| Formula | Symmetry | Method | Result | observed |
|---|---|---|---|---|
| 2H-WS$_{2}$ | P6$_{3}$/mmc | rev-vdW-DF2 | calculated largest spacing between adjacent energy levels near the Fermi level 0.966 eV; calculated energy gap between occupied and unoccupied states 0.966 eV | band gap 1.3 eV (2H, bulk) |
| CdZnO2 | C222 | SevenNet-0 (machine-learned potential) | average volume per atom 14.6 Å³ per atom | - |